Computed values

compound; space group; case; method; work function [eV]
B3Ni4; C2/c, monoclinic; (1 1 0) face, ISPIN = 1; r²SCAN; 4.99
AlMn2Nb; Fm-3m, cubic; (2 1 0) face; r²SCAN; 3.96
B2Be2Pt; Aea2, orthorhombic; (1 0 0) face; r²SCAN; 4.33
Mn8Sn5Ti7; I-4m2, tetragonal; (1 1 6) face; r²SCAN; 3.91
MnO6Os2; C2/m, monoclinic; (1 1 1) face; r²SCAN; 5.50
AlCo3Mn2; Cmmm, orthorhombic; (0 4 1) face; r²SCAN; 3.94
Rh2P; Fm-3m; (100) surface; GGA-PBEsol; 4.99
Fe6CoRh5; Immm; (010) surface; r²SCAN; 4.83
MoV; Fd-3m, cubic; (3 3 1) face; r²SCAN; 4.35
AlOsY; Imma, orthorhombic; (1 0 1) face; r²SCAN; 2.94
MnGe; P213; (100) surface; GGA-PBEsol; 4.41
As2FeNi; P21/m, monoclinic; (1 1 -1) face; r²SCAN; 4.93
RhTe2V; P21/m, monoclinic; (1 0 0) face; r2SCAN+rVV10; 4.86
Si2SmTc2; I4/mmm, tetragonal; (1 1 2) face; r²SCAN; 4.20
Fe3Y; R-3m, rhombohedral; (10-11) face; r²SCAN; 3.05
NbNi2Sn; Fm-3m, cubic; (3 3 1) face, ISPIN = 1; r²SCAN; 4.60